Calculated properties

ordered CdS₀.₇₅Se₀.₂₅ in P3m1, copper-for-cadmium substitution (CuCd) (site 4 of 4), 1 in every 16 substituted by PBEsol => lattice constant a 4.117 Å, lattice constant c 13.54 Å, mean distance from the doped site to its 4 nearest neighbours 2.323 Å, change in volume per atom -2.257 %